- KHBr2 in R-3m: HSE cell volume per atom 37.4 Å³/atom
- monoclinic Fe2NiPt3 in C2/m: r²SCAN (remark: without LO-TO splitting) ω_max(Γ) 232 cm⁻¹